DFT results

With r2SCAN+rVV10, we obtain for the band of the C-H stretch of CH3 bonded to N (the highest in wavenumber of 3 such; 2 modes per cell) at the reacting site after the step SiMe3* → SiMe2* + Me* (earlier: SiMe3(NMe2) dissociates at its bond to NMe2) on uncovered (0001) face of ruthenium (1.0 nm² cell) (remark: such values missed their lab check in r2SCAN+rVV10; the product may have lower forms) a harmonic wavenumber of the band's lowest mode of 2962 cm-1 and a harmonic wavenumber of the band's highest mode of 2980 cm-1. With r2SCAN+rVV10, we obtain for the band of the rock of CH3 bonded to N (mixed with the antisymmetric deformation of CH3 bonded to N; the highest in wavenumber of 3 such; 3 modes per cell) at the reacting site after the step Ge-O-H* + Hf(NMe2)4 → Ge-O-Hf(NMe2)3* + HNMe2 (earlier: GeCl4 binds at O-H and loses Cl as HCl, then H2O replaces the grafted group's Cl with OH, releasing HCl (three times)) on hydroxylated α-cristobalite SiO2(101) (single silanols, 4.9 OH/nm²) (1.6 nm² cell) (remark: such values missed their lab check in r2SCAN+rVV10; the product may have lower forms) a harmonic wavenumber of the band's lowest mode of 1259 cm-1, a harmonic wavenumber of the band's highest mode of 1280 cm-1, a harmonic wavenumber (as seen by a field normal to the surface) of 1261 cm-1 and a harmonic wavenumber (as seen by a field parallel to the surface) of 1276 cm-1. Calculations on the band of the O-H stretch of hydrogen-bonded OH bonded to Si (the higher in wavenumber of 2 such; 2 modes per cell) at the reacting site after the step O-H* + Hf(NMe2)4 → O-Hf(NMe2)3* + HNMe2 on β-Si3N4(0001) with OH and NH coverages of 6.0 and 6.0 nm⁻² (1.5 nm² cell) with r2SCAN+rVV10 (remark: such values missed their lab check in r2SCAN+rVV10; the product may have lower forms) yield a harmonic wavenumber of the band's lowest mode of 3520 cm-1 and a harmonic wavenumber of the band's highest mode of 3525 cm-1. Calculations on the band of the rock of CH3 bonded to N (mixed with the antisymmetric deformation of CH3 bonded to N; the highest in wavenumber of 3 such; 4 modes per cell) at the reacting site after the step Hf(NMe2)4 → Hf(NMe2)3* + NMe2* on uncovered (111) face of aluminum (1.1 nm² cell) with r2SCAN+rVV10 (remark: such values missed their lab check in r2SCAN+rVV10; the product may have lower forms) yield a harmonic wavenumber of the band's lowest mode of 1229 cm-1 and a harmonic wavenumber of the band's highest mode of 1273 cm-1. With r2SCAN+rVV10, we obtain for the band of the symmetric Sn-Cl stretch of Cl bonded to Sn (mixed with the motion of the slab's own bonds; 2 modes per cell) at the reacting site after the step SnCl4(g) → SnCl3* + Cl* (at two bonded surface atoms (bare Si and bare Si)) on otherwise H-passivated (110) surface of Si (1.3 nm² cell) (remark: the product may have lower forms; less sure, as it couples to atoms that were held) a harmonic wavenumber of the band's lowest mode of 335 cm-1, a harmonic wavenumber of the band's highest mode of 370 cm-1, a harmonic wavenumber (as seen by a field normal to the surface) of 347 cm-1 and a harmonic wavenumber (as seen by a field parallel to the surface) of 357 cm-1. With r2SCAN+rVV10, we obtain for the band of the O-H stretch of hydrogen-bonded OH bonded to Si (11 modes per cell) at the reacting site before the step O-H* + HfCl4 → O-HfCl3* + HCl on 4H-SiC(0001) passivated with one OH group per surface silicon (1.0 nm² cell) (remark: an idealized termination) a harmonic wavenumber of the band's lowest mode of 3634 cm-1, a harmonic wavenumber of the band's highest mode of 3663 cm-1, a harmonic wavenumber (as seen by a field normal to the surface) of 3637 cm-1 and a harmonic wavenumber (as seen by a field parallel to the surface) of 3642 cm-1. With r2SCAN+rVV10, we obtain for the band of the antisymmetric deformation of CH3 bonded to Si (4 modes per cell) at the reacting site before the step O-H* + O-SiMe2(NMe2)* → (O)2SiMe2* + HNMe2 (earlier: SiMe2(NMe2)2 binds at O-H and loses NMe2 as HNMe2) on a-InGaZnO4 terminated by OH at an areal density of 6.9 nm⁻² (1.2 nm² cell) (remark: such values missed their lab check in r2SCAN+rVV10; one small patch, and a learned potential made the glass) a harmonic wavenumber of the band's lowest mode of 1428 cm-1 and a harmonic wavenumber of the band's highest mode of 1456 cm-1. With r2SCAN+rVV10, we obtain for the band of the bend of CH bonded to two C and Rh (mixed with the in-plane vibration of H bonded to three Rh; the 6th highest in wavenumber of 6 such; 5 modes per cell) at the reacting site before the step C5H5* + H* → CpH (earlier: CpH dissociates at a bond to H) on uncovered (111) face of rhodium (1.0 nm² cell) (remark: such values missed their lab check in r2SCAN+rVV10) a harmonic wavenumber of the band's lowest mode of 766 cm-1 and a harmonic wavenumber of the band's highest mode of 802 cm-1. Calculations on the band of the umbrella of CH3 bonded to Si (3 modes per cell) at the reacting site after the step O-H* + SiMe3(NMe2) → O-SiMe3* + HNMe2 on hydroxylated α-Al2O3(1-102), with 4.1 terminal OH and 4.1 bridging OH per nm² (1.2 nm² cell) with r2SCAN+rVV10 (remark: such values missed their lab check in r2SCAN+rVV10; the product may have lower forms) yield a harmonic wavenumber of the band's lowest mode of 1250 cm-1, a harmonic wavenumber of the band's highest mode of 1262 cm-1, a harmonic wavenumber (as seen by a field normal to the surface) of 1262 cm-1 and a harmonic wavenumber (as seen by a field parallel to the surface) of 1254 cm-1. Calculations on the band of the bend of CH bonded to two C and Ru (the 6th highest in wavenumber of 6 such; 5 modes per cell) at the reacting site after the step O-H* + RuCp2 → O-Ru(C5H5)* + CpH on hydroxylated (-111)-oriented monoclinic HfO2 surface with 2.3 × 10¹⁴ terminal and 2.3 × 10¹⁴ bridging OH per cm² (1.3 nm² cell) with r2SCAN+rVV10 (remark: such values missed their lab check in r2SCAN+rVV10; the product may have lower forms) yield a harmonic wavenumber of the band's lowest mode of 823 cm-1, a harmonic wavenumber of the band's highest mode of 878 cm-1, a harmonic wavenumber (as seen by a field normal to the surface) of 859 cm-1 and a harmonic wavenumber (as seen by a field parallel to the surface) of 843 cm-1. Calculations on the band of the Si-H stretch of SiH bonded to two Ge and Si (2 modes per cell) at the reacting site before the step H* + H* → H2(g) (at the two atoms of one dimer (Si-H and Si-H)) on otherwise clean Si0.25Ge0.75(001)-2×1 (2.5 nm² cell) with r2SCAN+rVV10 yield a harmonic wavenumber of the band's lowest mode of 2157 cm-1, a harmonic wavenumber of the band's highest mode of 2169 cm-1, a harmonic wavenumber (as seen by a field normal to the surface) of 2166 cm-1 and a harmonic wavenumber (as seen by a field parallel to the surface) of 2161 cm-1. With r2SCAN+rVV10, we obtain for the band of the symmetric C-H stretch of CH2 bonded to two C (2 modes per cell) at the reacting site after the step Ru(EtCp)2 → C14H17Ru* + H* (Ru(EtCp)2 dissociates at a C-H bond of an ethyl's CH3) on uncovered (111) face of iridium (1.0 nm² cell) (remark: such values missed their lab check in r2SCAN+rVV10; the product may have lower forms) a harmonic wavenumber of the band's lowest mode of 2963 cm-1 and a harmonic wavenumber of the band's highest mode of 2970 cm-1. Calculations on the band of the umbrella of CH3 bonded to N (6 modes per cell) at the reacting site after the step S-H* + Hf(NMe2)4 → S-Hf(NMe2)3* + HNMe2 on Ge(100)-2×1 saturated with one SH and one H per dimer (SH groups aligned on one side of the row) (1.3 nm² cell) with r2SCAN+rVV10 (remark: the product may have lower forms) yield a harmonic wavenumber of the band's lowest mode of 1425 cm-1 and a harmonic wavenumber of the band's highest mode of 1457 cm-1. Calculations on the band of the Al-N stretch of NH2 bonded to Al (mixed with the motion of the slab's own bonds; the lower in wavenumber of 2 such; 5 modes per cell) at the reacting site before the step N-H* + MoO2Cl2 → N-MoO2Cl* + HCl on AlN(10-10) with all Al on-top sites singly occupied by NH2 and all N on-top sites by H (0.9 nm² cell) with r2SCAN+rVV10 yield a harmonic wavenumber of the band's lowest mode of 708 cm-1 and a harmonic wavenumber of the band's highest mode of 722 cm-1. With r2SCAN+rVV10, we obtain for the band of the umbrella of CH3 bonded to N (mixed with the antisymmetric deformation of CH3 bonded to N; 2 modes per cell) at the reacting site after the step SiMe3(NMe2) → SiMe3* + NMe2* on bare hexagonal La2O3(0001) (1.2 nm² cell) (remark: such values missed their lab check in r2SCAN+rVV10; the product may have lower forms) a harmonic wavenumber of the band's lowest mode of 1417 cm-1 and a harmonic wavenumber of the band's highest mode of 1442 cm-1. With r2SCAN+rVV10, we obtain for the band of the W-F stretch of F bonded to Mo and W (2 modes per cell) at the reacting site after the step WF6 → WF5* + F* on uncovered (110) face of molybdenum (1.1 nm² cell) (remark: such values missed their lab check in r2SCAN+rVV10; the product may have lower forms) a harmonic wavenumber of the band's lowest mode of 499 cm-1 and a harmonic wavenumber of the band's highest mode of 517 cm-1.